Computed values

r²SCAN gives Mn4FeGe [Cmmm] a mean formation energy of a set of vacancies of 1.06 eV.
r²SCAN gives Ca2Ga2O2Se3 [Pnma] a density of 3.76 g/cm^3, an energy relative to the most stable decomposition products of 234 meV per atom and an atomisation energy per atom of 4.26 eV per atom.
r²SCAN predicts that CdIn2GeN4 [I-42m] has a density of 6.82 g/cm^3, an energy relative to the most stable decomposition products of 12 meV per atom and an atomisation energy per atom of 3.69 eV per atom.
GGA-PBEsol predicts that YRhO3 [Pnma] has a net magnetization of 0.00 μ_B/atom.
r2SCAN+rVV10 gives Ta2V3Ru [R-3m] a net magnetization of 0.00 μ_B/atom.
r²SCAN gives Mn3Al2Ge [Cmmm] an rms electron velocity at the Fermi level of 4.21 10⁵ m/s, a Drude plasma frequency for E ∥ a of 3.73 eV, a b-axis plasma energy ħω_p of 3.14 eV and an intraband plasma frequency for c-axis polarisation of 4.15 eV.
r²SCAN gives Zr5Co2 [C2/c] a density of 6.90 g/cm^3, an energy relative to the most stable decomposition products of 54 meV per atom, an atomisation energy per atom of 5.54 eV per atom and an electronic density of states at the Fermi level N(EF) of 0.78 per eV per atom.
r2SCAN+rVV10 gives kuramite Cu3SnS4 a net magnetization of 0.00 μ_B/atom.
r²SCAN predicts that Ca3La2Pb3 [P63/mcm] has an atomic volume of 35.1 Å³/atom.
r²SCAN gives Ba2AgAl7 [P-4m2] a compression modulus of 55 GPa.
r²SCAN predicts that Zr3NbC2N2 [R-3m] has a net magnetization of 0.00 μ_B/atom.
r²SCAN predicts that PaOs [Pm-3m] has an atomic volume of 20.2 Å³/atom.
r²SCAN gives Ni2Os [Immm] an atomic volume of 11.7 Å³/atom.
r²SCAN predicts that YHf3N4 [Cmmm] has a shear modulus G of 171 GPa and a Young's modulus E of 418 GPa.
r²SCAN predicts that the (11-20) surface of Bi6NpO12 [R-3] has an ionisation energy of 5.00 eV.
the study of a defect (r2SCAN, against HSE06's band edges, with one trapped carrier's self-interaction removed) predicts that Cd_Al in Al17O21N3 [P1] has an E_f(defect) at EF = (EV + EC)/2 for the most favorable chemical potentials of 2.53 eV.
r²SCAN gives Sc3Rh2In3 [Cmcm] a compression modulus of 87 GPa.
r2SCAN+rVV10 predicts that Cs2CaH4 [I4/mmm] has an atomic volume of 22.7 Å³/atom.
HSE06 with spin-orbit coupling where it matters, at 300 K gives BaMg2Bi2 [P-3m1] (carriers: holes) a m*_DOS,h (HSE06) of 0.22 m_e.
r²SCAN predicts that In7V8WO32 [C2/m] (remark: the magnetic order is undecided) has a largest site-resolved magnetic moment of 0.87 Bohr magnetons and a spontaneous magnetization of 0.05 T.
r²SCAN gives a (210)-oriented surface of Ta3Co [Pm-3n] an electron work function of 4.27 eV.
r2SCAN+U predicts that V_O^{0} in double perovskite Ca2FeWO6 has a net moment change per monovacancy (ΔM_vac) of 0.00 Bohr magnetons.
r²SCAN gives Sm2Cu2Tl [Cmmm] a density of 9.35 g/cm^3, an energy relative to the most stable decomposition products of -9 meV per atom and an electronic density of states at the Fermi level N(EF) of 0.82 per eV per atom.
r2SCAN+rVV10 gives Ag2GeS3 [P212121] a net magnetization of 0.00 μ_B/atom.
r2SCAN+rVV10 predicts that Ag8Au [I4/mmm] has a crystal elongation from the Wulff construction of 1, a flatness of the Wulff construction of 1, a fractional area of the dominant set of symmetry-equivalent faces on the Wulff polyhedron of 50 %, a weighted surface energy of the Wulff shape of 1.259 J/m², an E_f of a 5 nm nanoparticle of 0.139 eV per atom and a sphericity (Wulff construction) of 0.95.
r²SCAN gives a (52-70)-oriented surface of MgAg6Zn6 [R-3] a γ_surf of 0.98 J/m².
GGA-PBEsol predicts that V5CAs3 [P63/mcm] has a density of 7.32 g/cm^3, an energy relative to the most stable decomposition products of 67 meV per atom and an electronic density of states at the Fermi level N(EF) of 0.88 per eV per atom.
r²SCAN predicts that a (10-11)-oriented surface of Sc2InN [P63/mmc] has a γ_surf of 1.36 J/m².
r2SCAN+rVV10 predicts that Rb2CaBr4 [I4/mmm] has an enthalpy of formation of -2.12 eV per atom.
r²SCAN gives Ti5Ir3 [P4/mmm] (element: Ir) a mean screening shift of the Ir 4f7/2 core level of 0.03 eV.
r²SCAN gives a (012)-oriented surface of BaCa2RuO5 [Immm] a γ_surf of 1.12 J/m².
r²SCAN predicts that the (112) surface of Ti2CuSi2 [C2/m] (slab: large) has a F adsorption energy (r2SCAN) of -1.87 eV.